{"formula": "Ti4CN3(11-20)", "sg": "R-3m, rhombohedral", "case": "thickness t = 4.5 Å", "xc": "DFT (LDA)", "DOS near E_F (about ±0.2 eV) [states/eV per atom]": 0.447}
{"formula": "RuNiSi4", "case": "(101) film, about 13 Å thick ({111} on the underlying cubic axes)", "xc": "DFT-PBEsol", "DOS near E_F (about ±0.2 eV) [states/eV per atom]": 0.327}
{"formula": "C40 NbSi2", "sg": "P6222", "case": "(0001) surface, 8.8 Å film", "xc": "DFT-PBEsol", "DOS near E_F (about ±0.2 eV) [states/eV per atom]": 0.762}
{"formula": "CoNiCu(11-20)", "sg": "P3m1, trigonal", "case": "thickness t = 6.2 Å", "xc": "DFT-PBE", "DOS near E_F (about ±0.2 eV) [states/eV per atom]": 1.108, "spin polarisation of the electronic states near the Fermi level [%]": -69.02, "largest single-site spin moment (m_max) [Bohr magnetons]": 1.928}
{"formula": "L12 MnPt3(111)", "case": "thickness t = 11.2 Å", "xc": "PW91", "remark": "doubtful", "DOS near E_F (about ±0.2 eV) [states/eV per atom]": 0.851}
{"formula": "PtPdCo2", "sg": "Pmmm", "case": "(110) surface, 8.7 Å film", "xc": "RPBE", "DOS near E_F (about ±0.2 eV) [states/eV per atom]": 1.264, "spin polarisation of the electronic states near the Fermi level [%]": -72.87, "largest single-site spin moment (m_max) [Bohr magnetons]": 1.991}
{"formula": "Ag2CuAl2", "case": "(001) slab, approximately 9 Å in thickness, {110}-oriented in the parent tetragonal frame, nickel in place of the outermost silver", "xc": "DFT-PBE", "DOS near E_F (about ±0.2 eV) [states/eV per atom]": 0.361}
{"formula": "ZrTiN", "sg": "Cmmm, orthorhombic", "xc": "r²SCAN+SOC", "DOS near E_F (about ±0.2 eV) [states/eV per atom]": 0.484}
{"formula": "VPtSe2Te2", "sg": "Cm, monoclinic", "xc": "PBE+D3(BJ)", "DOS near E_F (about ±0.2 eV) [states/eV per atom]": 0.469, "spin polarisation of the electronic states near the Fermi level [%]": 37.38, "largest single-site spin moment (m_max) [Bohr magnetons]": 1.009}
{"formula": "TiTaC2(110)", "sg": "P4/mmm, tetragonal", "case": "thickness t = 6.6 Å", "xc": "DFT-r2SCAN", "DOS near E_F (about ±0.2 eV) [states/eV per atom]": 0.284}
{"formula": "Fe2CoPd", "sg": "P4/mmm", "case": "(110) surface, 5.7 Å film", "xc": "DFT-PBEsol", "DOS near E_F (about ±0.2 eV) [states/eV per atom]": 0.692, "largest single-site spin moment (m_max) [Bohr magnetons]": 2.971}
{"formula": "WP2", "sg": "Cmc21", "xc": "DFT-PBEsol", "DOS near E_F (about ±0.2 eV) [states/eV per atom]": 0.185}
{"formula": "CeZnSbO", "sg": "P4/nmm, tetragonal", "xc": "DFT-PBEsol", "remark": "doubtful", "DOS near E_F (about ±0.2 eV) [states/eV per atom]": 1.439}
{"formula": "orthorhombic platinum monogermanide(010)", "case": "thickness t = 3.7 Å", "xc": "revPBE", "remark": "doubtful", "DOS near E_F (about ±0.2 eV) [states/eV per atom]": 0.321}
{"formula": "Nb4As3P", "sg": "Cm, monoclinic", "xc": "DFT-r2SCAN", "DOS near E_F (about ±0.2 eV) [states/eV per atom]": 0.143}
{"formula": "RhCo", "sg": "R-3m", "case": "(11-20) surface, 3.9 Å film", "xc": "DFT-PBEsol", "DOS near E_F (about ±0.2 eV) [states/eV per atom]": 1.811, "spin polarisation of the electronic states near the Fermi level [%]": -26.11, "largest single-site spin moment (m_max) [Bohr magnetons]": 1.976}
{"formula": "beta-LiPb(110)", "case": "thickness t = 17.6 Å", "xc": "DFT-PBEsol", "remark": "doubtful", "DOS near E_F (about ±0.2 eV) [states/eV per atom]": 0.329}
{"formula": "PdNi2(11-20)", "sg": "P-3m1, trigonal", "case": "thickness t = 5.2 Å", "xc": "DFT-PBEsol", "DOS near E_F (about ±0.2 eV) [states/eV per atom]": 1.875, "spin polarisation of the electronic states near the Fermi level [%]": -83.48, "largest single-site spin moment (m_max) [Bohr magnetons]": 0.892}
{"formula": "Au4Cu", "sg": "R-3m", "case": "(10-11) surface, 7.6 Å film", "xc": "DFT-r2SCAN", "DOS near E_F (about ±0.2 eV) [states/eV per atom]": 0.308}
{"formula": "Pd2GaSb", "sg": "Pmn2_1, orthorhombic", "xc": "DFT-PBEsol", "DOS near E_F (about ±0.2 eV) [states/eV per atom]": 0.289}
{"formula": "Ti2CO", "sg": "R-3m", "xc": "PBEsol+U", "DOS near E_F (about ±0.2 eV) [states/eV per atom]": 0.396}
{"formula": "RuAl2(10-10)", "sg": "P-3m1, trigonal", "case": "thickness t = 14.8 Å", "xc": "DFT-r2SCAN", "remark": "doubtful", "DOS near E_F (about ±0.2 eV) [states/eV per atom]": 0.525}
{"formula": "PtPd3Ni2Si3(010)", "sg": "Amm2, orthorhombic", "case": "thickness t = 10.6 Å", "xc": "DFT-PBEsol", "DOS near E_F (about ±0.2 eV) [states/eV per atom]": 0.322}
{"formula": "AsNbS4", "sg": "Cm", "xc": "DFT-PBEsol", "DOS near E_F (about ±0.2 eV) [states/eV per atom]": 0.179}